Calculated properties

Compound  Space group  Theory  Remark  Energy of mixing from LiZnPTe4 and LiZnPSe4 in the I-4 structure [meV/atom]
ZnLiPTe₂Se₂  C2  optB86b-vdW  doubtful: it includes the strain energy of another functional's geometry  4.531